{"formula": "C6H6 adsorbed on Si-terminated tetragonal MoSi2(112)", "case": "in-plane cell area 1.65 nm²", "xc": "RPBE//rev-vdW-DF2", "remark": "not checked against measurements; at best metastable in rev-vdW-DF2", "E_ads per adsorbate at 2.4 nm⁻² (average, negative = bound) [eV]": 0.67}
{"formula": "AlF/Ir(211)", "case": "in-plane cell area 1.09 nm²", "xc": "RPBE//rev-vdW-DF2", "remark": "not checked against measurements; lies above a mixture of thinner and denser layers in rev-vdW-DF2", "E_ads per adsorbate at 3.7 nm⁻² (average, negative = bound) [eV]": -3.53, "E_ads per adsorbate at 7.3 nm⁻² (average, negative = bound) [eV]": -3.48, "E_ads per adsorbate at 9.1 nm⁻² (average, negative = bound) [eV]": -3.36}
{"formula": "CO* on Co/Si-terminated CoSi(100)", "case": "in-plane cell area 1.17 nm²", "xc": "rev-vdW-DF2", "remark": "not checked against measurements; a forced packing, past saturation", "E_ads per adsorbate at 13.7 nm⁻² (average, negative = bound) [eV]": -0.87, "E_ads per adsorbate at 15.4 nm⁻² (average, negative = bound) [eV]": -0.61}
{"formula": "AlCl/Mo(111)", "case": "in-plane cell area 1.2 nm²", "xc": "r2SCAN+rVV10//rev-vdW-DF2", "remark": "not checked against measurements; at best metastable in rev-vdW-DF2", "E_ads per adsorbate at 0.8 nm⁻² (average, negative = bound) [eV]": -4.14}
{"formula": "adlayer of dmbd on Ru(10-15)", "case": "1.35 nm² cell, dmbd: 2,3-dimethylbutadiene", "xc": "rev-vdW-DF2", "remark": "not checked against measurements; a forced packing, past saturation", "E_ads per adsorbate at 3.7 nm⁻² (average, negative = bound) [eV]": -1.40}
{"formula": "CH3* on Al/Rh-terminated RhAl(110)", "case": "in-plane cell area 1.01 nm²", "xc": "RPBE//rev-vdW-DF2", "remark": "not checked against measurements; the surface itself rearranges; a forced packing, past saturation; may be far too high, as forms that rebuild the surface were set aside", "E_ads per adsorbate at 12.9 nm⁻² (average, negative = bound) [eV]": -0.29}
{"formula": "AlF* on Al/Co-terminated CoAl(110)", "case": "in-plane cell area 0.91 nm²", "xc": "r2SCAN+rVV10//rev-vdW-DF2", "remark": "not checked against measurements; the slab's lower magnetic state isn't used", "E_ads per adsorbate at 13.2 nm⁻² (average, negative = bound) [eV]": -3.00}
{"formula": "an adlayer of C6H6 on W(110)", "case": "1.14 nm² cell", "xc": "rev-vdW-DF2", "remark": "not checked against measurements", "E_ads per adsorbate at 0.9 nm⁻² (average, negative = bound) [eV]": -2.53, "E_ads per adsorbate at 1.8 nm⁻² (average, negative = bound) [eV]": -2.50, "E_ads per adsorbate at 2.6 nm⁻² (average, negative = bound) [eV]": -2.08, "E_ads per adsorbate at 3.5 nm⁻² (average, negative = bound) [eV]": -1.60}